Relaxed structures from a DFT study of perovskite KTaO3; (110) film at +2% biaxial strain

They can include metastable forms, forms that only their symmetry keeps from distorting, and reference structures, such as a clean host or a free molecule. Many lattices were held, and may come from another functional. Learned potentials proposed many of the starting structures, and made any amorphous part.

A crystal, started in the perovskite structure (KTaO3), loosely relaxed in PBEsol while clamped as a (110) film:
{"group": "Pmn2_1", "cell": {"a": 5.562, "b": 4.066, "c": 5.751}, "sites": [["K", "2a", 0, 0.0015, 0.0042], ["O", "2a", 0, 0.0039, 0.5029], ["O", "4b", 0.2499, 0.5001, 0.2526], ["Ta", "2a", 0, 0.4791, 0.505]]}

A crystal, started in the perovskite structure (KTaO3), relaxed in PBEsol while clamped as a (110) film:
{"group": "Cmm2", "cell": {"a": 5.56, "b": 5.751, "c": 4.066}, "sites": [["K", "2b", 0, 0.5, 0.0053], ["O", "2a", 0, 0, 0.9863], ["O", "4c", 0.25, 0.25, 0.4892], ["Ta", "2a", 0, 0, 0.5149]]}

A crystal, started in the perovskite structure (KTaO3), relaxed in r2SCAN+rVV10 while clamped as a (110) film:
{"group": "Cmm2", "cell": {"a": 5.556, "b": 5.744, "c": 4.062}, "sites": [["K", "2b", 0, 0.5, 0.0044], ["O", "2a", 0, 0, 0.9866], ["O", "4c", 0.25, 0.25, 0.4896], ["Ta", "2a", 0, 0, 0.5146]]}

A crystal, started in the perovskite structure (KTaO3), relaxed in LDA while clamped as a (110) film:
{"group": "Cmm2", "cell": {"a": 5.516, "b": 5.708, "c": 4.036}, "sites": [["K", "2b", 0, 0.5, 0.0048], ["O", "2a", 0, 0, 0.9889], ["O", "4c", 0.25, 0.25, 0.4894], ["Ta", "2a", 0, 0, 0.5123]]}
